Calculated properties

- La(SH)3 (P63/m): r²SCAN phonon free energy at 50 K 110 meV per atom, phonon free energy at 100 K 108 meV per atom, phonon free energy at 200 K 95 meV per atom, phonon free energy at 298 K 75 meV per atom, phonon free energy at 600 K -22 meV per atom, phonon free energy at 1000 K -201 meV per atom
- Zr3V3C (Fd-3m): r²SCAN phonon free energy at 50 K 39 meV per atom, phonon free energy at 100 K 36 meV per atom, phonon free energy at 200 K 20 meV per atom, phonon free energy at 298 K -6 meV per atom, phonon free energy at 600 K -126 meV per atom, phonon free energy at 1000 K -345 meV per atom
- MnGa4O8 (C2/m): r2SCAN+U phonon free energy at 50 K 75 meV per atom, phonon free energy at 100 K 74 meV per atom, phonon free energy at 200 K 67 meV per atom, phonon free energy at 298 K 54 meV per atom, phonon free energy at 600 K -22 meV per atom, phonon free energy at 1000 K -177 meV per atom
- farringtonite-type MgCo2(PO4)2: r2SCAN+U phonon free energy at 50 K 88 meV per atom, phonon free energy at 100 K 87 meV per atom, phonon free energy at 200 K 80 meV per atom, phonon free energy at 298 K 66 meV per atom, phonon free energy at 600 K -8 meV per atom, phonon free energy at 1000 K -158 meV per atom
- CsPO2N2H4 (P43212): r²SCAN phonon free energy at 50 K 178 meV per atom, phonon free energy at 100 K 176 meV per atom, phonon free energy at 200 K 166 meV per atom, phonon free energy at 298 K 152 meV per atom, phonon free energy at 600 K 83 meV per atom, phonon free energy at 1000 K -51 meV per atom
- GdNiSb (F-43m): r²SCAN phonon free energy at 50 K 24 meV per atom, phonon free energy at 100 K 20 meV per atom, phonon free energy at 200 K -3 meV per atom, phonon free energy at 298 K -36 meV per atom, phonon free energy at 600 K -184 meV per atom, phonon free energy at 1000 K -439 meV per atom
- In2VO5 (Pna21): r2SCAN+U phonon free energy at 50 K 64 meV per atom, phonon free energy at 100 K 63 meV per atom, phonon free energy at 200 K 54 meV per atom, phonon free energy at 298 K 37 meV per atom, phonon free energy at 600 K -50 meV per atom, phonon free energy at 1000 K -221 meV per atom
- wurtz-stannite AgCd2GaS4: r²SCAN phonon free energy at 50 K 33 meV per atom, phonon free energy at 100 K 27 meV per atom, phonon free energy at 200 K 6 meV per atom, phonon free energy at 298 K -26 meV per atom, phonon free energy at 600 K -166 meV per atom, phonon free energy at 1000 K -410 meV per atom